Simulation summary

Task: estimate the r2SCAN, from the Fermi surface result for Ba4AlSi3 [C2/m].
Answer: average Drude plasma frequency 1.50 eV

Task: estimate the r2SCAN+rVV10, from the Fermi surface result for NaAlGe [P4/nmm].
Answer: average Drude plasma frequency 1.35 eV

Q: What does r2SCAN, from the Fermi surface give for CaMgPt [Pnma]?
A: The average Drude plasma frequency is 4.29 eV.

Task: estimate the r2SCAN+rVV10, from the Fermi surface result for AgBi6S9 [C2/m].
Answer: average Drude plasma frequency 2.35 eV

Q: What does r2SCAN+rVV10, from the Fermi surface give for Sc7Ru6Cl2 [I4/mmm]?
A: The average Drude plasma frequency is 4.30 eV.

Task: estimate the r2SCAN, from the Fermi surface result for ordered Ti2Ga0.5Al0.5N [P-6m2].
Answer: average Drude plasma frequency 3.72 eV

Task: estimate the r2SCAN+rVV10, from the Fermi surface result for Sc4CI4Cl [C2/m].
Answer: average Drude plasma frequency 1.62 eV

Task: estimate the r2SCAN, from the Fermi surface result for CaAu [Pm-3m].
Answer: average Drude plasma frequency 7.09 eV

Q: What does r2SCAN+rVV10, from the Fermi surface give for Ca2ZnN [Cmcm]?
A: The average Drude plasma frequency is 3.05 eV.

Task: estimate the r2SCAN, from the Fermi surface result for SrAg4Cd [P-6m2].
Answer: average Drude plasma frequency 6.15 eV

Task: estimate the r2SCAN+rVV10, from the Fermi surface result for ScZn12 [I4/mmm].
Answer: average Drude plasma frequency 5.80 eV

Q: What does r2SCAN, from the Fermi surface give for K2LuZn3Ge3 [P3m1]?
A: The average Drude plasma frequency is 3.05 eV.

Task: estimate the r2SCAN, from the Fermi surface result for Mn2FeNi [P4mm].
Answer: average Drude plasma frequency 3.06 eV

Q: What does r2SCAN+rVV10, from the Fermi surface give for PrRh2IrB2 [Cmmm]?
A: The average Drude plasma frequency is 4.75 eV.

Task: estimate the a sum over the Fermi surface (r2SCAN on LDA's structure, without spin-orbit coupling) result for YNiB4 [Cmmm].
Answer: average Drude plasma frequency 3.68 eV, minimum plasma energy ħω_p over all directions 3.14 eV, ħω_p (largest principal component) 4.36 eV, rms electron velocity at the Fermi level 3.87 10⁵ m/s, electron mean free path–resistivity product λρ_0 15.8 10⁻¹⁶ Ω m² and resistivity–mean free path product along the most favorable axis 11.4 10⁻¹⁶ Ω m²

Task: estimate the r2SCAN+rVV10, from the Fermi surface result for CsW3O9 [P6/mmm].
Answer: average Drude plasma frequency 3.58 eV